DFT results

r2SCAN+rVV10 run on chlorine-treated α-Al2O3(0001) carrying 5.1 terminal Cl/nm² and 5.1 bridging OH/nm², reaction O-H* + Zr(NMe2)4 → O-Zr(NMe2)3* + HNMe2 (first ligand exchange), 1.37 nm² simulation cell (remark: this method missed its lab check on barriers; a higher saddle may lie on the way; a lower path may exist) finished: activation energy referenced to an intermediate = 3.55 eV, ETS relative to separated reactants = 0.90 eV, Ea,rev (from an intermediate) = 2.81 eV
r2SCAN run on amorphous In-Ga-Zn oxide (In:Ga:Zn = 2:3:1), O atom (bonded to 2 In, 1 Ga and 1 Zn; 3.22 Å from the defect) at an O vacancy holding one H (charge +1; as H on metal; the missing O was bonded to 1 In and 2 Ga; nearest metals Ga at 1.6 Å, In at 2.5 Å, Ga at 2.8 Å, Ga at 2.8 Å and In at 3.2 Å) (remark: not checked against measurements; a learned potential made the glass; includes a lasting rearrangement of the glass; without the cell's charged background, about 0.2 eV higher per unit of positive charge; with the core hole its sign may differ) finished: initial-state oxygen 1s core-electron binding energy minus its mean value in the film without defects = 0.29 eV, initial-state contribution to the O 1s binding energy shift, referenced to the same atom with no defect present = 0.06 eV
PBEsol run on perovskite BaTiO3 with 2 Pb for Ba in 8 formula units, one quasi-random cell, stress-free, space group Cm, pseudocubic axes a ≤ b ≤ c, single domain at 0 K and fixed strain (remark: the same calculation in r2SCAN+rVV10 missed its lab check; the cell is polar, so this may be a frozen ferroelectric's response) finished: smallest principal static dielectric constant εs,min = 34.8, intermediate principal static relative permittivity = 143, highest principal value of the static permittivity tensor = 183
RPBE-D3//r2SCAN+rVV10 run on CO2 on hydroxylated β-phase Ga2O3(010), 5.8 terminal and 5.8 bridging OH per nm², undissociated, 0.73 molecules/nm² (remark: not checked against measurements) finished: adsorption energy (negative if bound) = -0.28 eV
PW6B95-D3(BJ)//ωB97X-D3(BJ) run on intermediate of the gas-phase addition MoO2(acac)2 + BH3 → MoH(O)(BH2O)(acac)2, singlet, with both the old and the new bonds; acac: acetylacetonate (remark: not checked against measurements) finished: H(298 K) − ΣH(free reactants, 298 K) = -93.0 kJ/mol
harmonic transition-state theory on RPBE//rev-vdW-DF2 run on the reaction CH3OH* → CH2OH* + H* on Mo(321) precovered with 10.8 F per nm², 1.11 nm² cell (remark: the reactant is unbound in this method, so this means little) finished: log10 of the rate constant of the forward reaction in s⁻¹ at 200 °C = -0.2, log10 of the rate constant of the forward reaction in s⁻¹ at 300 °C = 2.0, log10 of the rate constant of the forward reaction in s⁻¹ at 400 °C = 3.7
r2SCAN+rVV10 run on Pca2_1 HfO2 (011) slab in vacuum (8 cation layers), polar axis along c, 1×2 cell, OH⁻ added to the positive face and H⁺ to the negative face, 1 of each per 74 Å² cell (remark: not checked against measurements; includes the effect of the field from its faces' net charge) finished: excess stress per surface in the direction of the 5.22 Å cell edge (positive values tensile) = -0.99 N/m, excess stress per surface transverse to the 5.22 Å cell edge (positive values tensile) = 3.06 N/m, magnitude of the shear component of the excess stress per face along the 5.22 Å axis = 1.33 N/m
HSE06 run on O on N's site with added H near the interface of Al2O3 on GaN(0001), 4.1 Å from the Al2O3/Ga-face GaN(0001) interface (interface 1), on the GaN side (remark: one site in one model; the passivant doesn't stay bonded at the defect; its depth differs with its charge) finished: net magnetic moment (spin only) in charge state +2 = 0.00 μ_B